C diffusion along the Σ19 (116)[1-10] symmetric tilt grain boundary in bcc Mo was studied in PBEsol (remark: the same calculation in r2SCAN missed its lab check), where its migration barrier of the interstitial C (along [1-10]) equals 1.12 eV and its migration barrier of the interstitial C (along [33-1]) equals 3.48 eV. Within RPBE+D4, intragranular diffusion of C in bulk Ir (remark: the same calculation in r2SCAN missed its lab check) is found to have a migration barrier of the interstitial C of 1.78 eV.